Compound & Case & Functional & Minimum Sn-Sn internuclear distance [Å] & Minimum Sn-Ru distance [Å] & Bader partial charge on the Sn solute [e] & Expansion normal to the boundary relative to the clean boundary [Å] \\
\hline
Sn at the symmetric tilt GB in hcp Ru with boundary plane (10$\bar{1}$3) and tilt axis [1$\bar{2}$10] & substitutional at Ru site, 4.5 solute atoms/nm² & DFT (r2SCAN) & 2.70 & 2.80 & 0.45 & 0.16 \\